Simulation summary

According to DFT (LDA), C15 TiCo2 in Fd-3m, no. 227 has a density of states within about 0.4 eV of the Fermi level of 1.407 states/eV per atom.
According to MACE-MPA-0 (machine-learned potential), ordered La3AsSb0.5P0.5Bi in C2/m, no. 12 has a bulk modulus of 53 GPa.